Simulation summary

Calculations on a pair of neutral Cu and Rb atoms in vacuum (lowest electronic state found, classical scattering, repulsive part of the potential, vs. center-of-mass energy) with scalar-relativistic ωB97M-V (remark: not checked against measurements) yield a MTCS at 100 eV of 3.83 Å², a MTCS at 300 eV of 2.40 Å², a MTCS at 1000 eV of 1.36 Å² and a MTCS at 3000 eV of 0.706 Å².
With scalar-relativistic Hartree-Fock, we obtain for a neutral Br atom interacting with a second neutral Br atom in vacuum (lowest electronic state found, classical scattering, repulsive part of the potential, vs. center-of-mass energy) (remark: not checked against measurements) a MTCS at 100 eV of 4.56 Å², a MTCS at 300 eV of 2.75 Å², a MTCS at 1000 eV of 1.46 Å² and a MTCS at 3000 eV of 0.764 Å².
With scalar-relativistic r2SCAN, we obtain for a pair of neutral Ga and Sr atoms in vacuum (lowest electronic state found, classical scattering, repulsive part of the potential, vs. center-of-mass energy) (remark: not checked against measurements) a MTCS at 100 eV of 4.30 Å², a MTCS at 300 eV of 2.58 Å², a MTCS at 1000 eV of 1.41 Å² and a MTCS at 3000 eV of 0.744 Å².
With scalar-relativistic ωB97M-V, we obtain for a pair of neutral Ga and Hg atoms in vacuum (lowest electronic state found, classical scattering, repulsive part of the potential, vs. center-of-mass energy) (remark: not checked against measurements) a MTCS at 100 eV of 4.83 Å², a MTCS at 300 eV of 3.13 Å², a MTCS at 1000 eV of 1.75 Å² and a MTCS at 3000 eV of 0.972 Å².
With scalar-relativistic r2SCAN, we obtain for an isolated pair of neutral Cd atoms (lowest electronic state found, classical scattering by the repulsive part of the potential, by centre-of-mass energy) (remark: not checked against measurements) a MTCS at 100 eV of 5.45 Å², a MTCS at 300 eV of 3.50 Å², a MTCS at 1000 eV of 1.94 Å² and a MTCS at 3000 eV of 1.07 Å².
With scalar-relativistic Hartree-Fock, we obtain for an isolated pair of neutral Cd and Cs atoms (lowest electronic state found, classical scattering by the repulsive part of the potential, by centre-of-mass energy) (remark: not checked against measurements) a MTCS at 100 eV of 5.81 Å², a MTCS at 300 eV of 3.69 Å², a MTCS at 1000 eV of 2.11 Å² and a MTCS at 3000 eV of 1.13 Å².
With scalar-relativistic LDA, we obtain for a pair of neutral S and Ba atoms in vacuum (lowest electronic state found, classical scattering, repulsive part of the potential, vs. center-of-mass energy) (remark: not checked against measurements) a MTCS at 100 eV of 4.70 Å², a MTCS at 300 eV of 2.79 Å², a MTCS at 1000 eV of 1.36 Å² and a MTCS at 3000 eV of 0.654 Å².
With scalar-relativistic r2SCAN, we obtain for a pair of neutral Al and As atoms in vacuum (lowest electronic state found, classical scattering, repulsive part of the potential, vs. center-of-mass energy) (remark: not checked against measurements) a MTCS at 100 eV of 3.16 Å², a MTCS at 300 eV of 1.83 Å², a MTCS at 1000 eV of 0.926 Å² and a MTCS at 3000 eV of 0.426 Å².